Calculated properties

[DFT (r2SCAN)] (11-20) Cs4HgP2 surface (space group No. 166), 9.2 Å thick film: surface energy = 0.26 J m⁻²
[DFT-PBEsol] MgY2Sc (space group P4/mmm), (110) surface, 12.4 Å film: surface energy = 1.07 J m⁻²
[hybrid DFT (HSE06)] (101) In2AsSb surface (space group No. 129), 8.5 Å thick film (remark: doubtful: it includes the strain energy of another functional's geometry): surface energy = 0.35 J m⁻²
[r²SCAN+SOC] (11-20) CsKCd2Sb2 surface (space group No. 164), 9.6 Å thick film: surface energy = 0.38 J m⁻²
[AM05] HgZnSSe (space group P2221), (110) surface, 4.1 Å film: surface energy = 0.26 J m⁻²
[r²SCAN+SOC] Ti4AuZnC2 (space group P-6m2), (11-20) surface, 4.5 Å film (remark: doubtful: it includes the strain energy of another functional's geometry): surface energy = 2.23 J m⁻²
[hybrid DFT (HSE06)] (100) Ca6GaAl surface (space group No. 139), 7.9 Å thick film (remark: doubtful: it includes the strain energy of another functional's geometry): surface energy = 0.57 J m⁻²
[mBEEF] (100) MgCd4S5 surface (space group No. 119), 6.2 Å thick film (remark: doubtful: it includes the strain energy of another functional's geometry): surface energy = 0.47 J m⁻²
[r²SCAN+D4] (001) La5PSb4 surface (space group No. 139), 15.9 Å thick film: surface energy = 0.63 J m⁻²
[PET-OMat-S (machine-learned potential)] CoSn4 (space group P4/nbm), (100) surface, 12.4 Å film: surface energy = 0.70 J m⁻²
[DFT-PBEsol] (110) NbMnFeAl surface (space group No. 216), 8.3 Å thick film: surface energy = 2.56 J m⁻²
[DFT (r2SCAN)] VCuAl (space group P4/nmm), (001) surface, 8.4 Å film: surface energy = 1.84 J m⁻²
[DFT-PBEsol] (010) MgCdHgS3 surface (space group No. 44), 10.3 Å thick film: surface energy = 0.43 J m⁻²
[DFT (r2SCAN)] (10-10) HfPdSi surface (space group No. 189), 18.9 Å thick film: surface energy = 2.04 J m⁻²
[DFT (r2SCAN)] (010) Sb3Te2Se2 surface (space group No. 12), 10.7 Å thick film: surface energy = 0.27 J m⁻²
[r²SCAN+SOC] (001) Ca4PdIn surface (space group No. 15), 8.4 Å thick film (remark: doubtful: it includes the strain energy of another functional's geometry): surface energy = 0.69 J m⁻²
[PET-OMAD-S (machine-learned potential)] La2PdAl6 (space group P-3m1), (10-10) surface, 21.0 Å film: surface energy = 0.88 J m⁻²
[DFT (r2SCAN)] (001) Pb4S3Se surface (space group No. 11), 11.9 Å thick film: surface energy = 0.17 J m⁻²
[DFT (r2SCAN)] (110) Ru4IrNiAl4 surface (space group No. 99), 8.3 Å thick film: surface energy = 2.34 J m⁻²
[r²SCAN+SOC] (100) Au5BiS4 surface (space group No. 2), 8.1 Å thick film (remark: doubtful: it includes the strain energy of another functional's geometry): surface energy = 0.18 J m⁻²
[hybrid DFT (HSE06)] (100) LaRhNiAl2 surface (space group No. 129), 6.4 Å thick film (remark: doubtful: it includes the strain energy of another functional's geometry): surface energy = 1.48 J m⁻²
[DFT-PBEsol] (11-20) SrRuGe3 surface (space group No. 194), 12.3 Å thick film: surface energy = 1.19 J m⁻²
[hybrid DFT (HSE06)] (101) TiNb4Ge3 surface (space group No. 140), 11.2 Å thick film (remark: doubtful: it includes the strain energy of another functional's geometry): surface energy = 1.99 J m⁻²
[EAM (force field)] Ni4Al (space group Imma), (001) surface, 5.9 Å film: surface energy = 1.80 J m⁻²
[MACE-MPA-0 (machine-learned potential)] (10-10) rhenium trioxide surface (space group No. 191), 9.3 Å thick film: surface energy = 1.22 J m⁻²
[DFT-PBEsol] CaAuGa (space group C2/m), (100) surface, 7.7 Å film: surface energy = 1.08 J m⁻²
[DFT (r2SCAN)] (10-11) Nb6Mn7 surface (space group No. 166), 12.4 Å thick film (remark: doubtful): surface energy = 1.59 J m⁻²
[MACE-MPA-0 (machine-learned potential)] (100) LaTiGe surface (space group No. 129), 8.2 Å thick film: surface energy = 1.14 J m⁻²
[MS-PBEl] (001) BaCuSn2 surface (space group No. 63), 4.6 Å thick film (remark: doubtful: it includes the strain energy of another functional's geometry): surface energy = 0.64 J m⁻²
[r²SCAN+rVV10] AgMnBr3 (space group C2/m), (010) surface, 12.2 Å film (remark: doubtful: it includes the strain energy of another functional's geometry): surface energy = 0.27 J m⁻²
[DFT-PBEsol] ScHf2NiCu2Al3 (space group Amm2), (010) surface, 5.6 Å film: surface energy = 2.32 J m⁻²
[PET-OMat-S (machine-learned potential)] (110) YInBi2 surface (space group No. 123), 8.8 Å thick film: surface energy = 0.42 J m⁻²